Simulation summary

the reaction 5 TaF5(g) + 25/4 N2H4(g) → Ta5N6(s) + 13/4 N2(g) + 25 HF(g)
functional: optB88-vdW//rev-vdW-DF2
remark: this method missed its lab check, putting depositions too far uphill
reaction energy from total electronic energies: 12.26 eV
ΔG at 200 °C with each gas at 1 bar: 0.71 eV
ΔG at 300 °C with each gas at 1 bar: -1.39 eV
ΔG at 400 °C with each gas at 1 bar: -3.53 eV

In-Ga-O in the amorphous phase (In:Ga at. ratio 3:1), O atom (bonded to 4 In; 2.48 Å from the defect) at an O vacancy (charge +2; the missing O was bonded to 4 In; nearest metals In at 2.0 Å, In at 2.2 Å, In at 2.3 Å, In at 3.0 Å and Ga at 3.2 Å)
functional: r²SCAN
remark: such values missed their lab check; a learned potential made the glass
NQCC C_Q for ¹⁷O: -2.92 MHz
electric field gradient asymmetry parameter: 0.38